Within DFT-r2SCAN, Mg on Ga's site with added H near the interface of amorphous Al2O3 on amorphous InGa3Zn2O8 (2.3 Å into the amorphous InGa3Zn2O8 from interface 1) (remark: one site in one model; not checked against measurements) is found to have a H binding energy relative to interstitial H 5.5 Å into a-InGa₃Zn₂O₈, positive if bound, EF at the VBM of a-InGa₃Zn₂O₈ of 0.37 eV, a binding energy relative to interstitial H 5.5 Å into amorphous InGa₃Zn₂O₈, bound positive, midgap Fermi level of amorphous InGa₃Zn₂O₈ of 0.37 eV and an Eb (positive if bound) vs. interstitial H 5.5 Å into amorphous InGa₃Zn₂O₈, EF at the conduction band minimum of amorphous InGa₃Zn₂O₈ of 0.37 eV.